| crystal | space group | case | theory | result |
|---|---|---|---|---|
| Li3ScAs2 | P-3m1 | - | SevenNet-l3i5 (machine-learned potential) | bulk modulus 57 GPa |
| Pt3BiSb2 | Cmcm | - | MACE-MPA-0 (machine-learned potential) | min. optical phonon freq. at Γ (imag. as negative) 45.97 1/cm |
| Ta6HgAu | P4/mmm | - | PBEsol | volume per atom 18 Å3/atom |
| Ag3Cu3Sn2 | R3m | at 4.5 GPa | r²SCAN | cell length a 4.477 Å; lattice parameter c 21.98 Å; mass density 9.812 g cm⁻³; average nearest-neighbor distance ⟨d_NN⟩ 2.690 Å; shortest Ag–neighbor distance in the first coordination shell 2.641 Å; maximum distance from Ag to its first-shell neighbors 3.290 Å |
| Li5PO | P4/mmm | - | MACE-MPA-0 (machine-learned potential) | min. optical phonon freq. at Γ (imag. as negative) 172.2 1/cm |
| Mg4Co2NiZn | R-3m | - | mBEEF | density of states within about 0.2 eV of the Fermi energy 0.465 states/eV per atom; spin polarisation of the electronic states near the Fermi level -34.10 %; largest atomic spin magnetic moment 1.669 μ_B |
| Sr4PbSe5 | I4/mmm | - | SevenNet-l3i5 (machine-learned potential) | polycrystalline shear modulus in the Voigt-Reuss-Hill approximation 20.76 GPa; modulus of elasticity (Hill average) 53.37 GPa; elastic constant C11 68.44 GPa; elastic constant C12 38.08 GPa; elastic constant C13 18.30 GPa; elastic constant C33 86.92 GPa |
| Hf2Zr4RuSn2 | Amm2 | - | MS-PBEl | density of states within about 0.2 eV of the Fermi energy 1.007 states/eV per atom |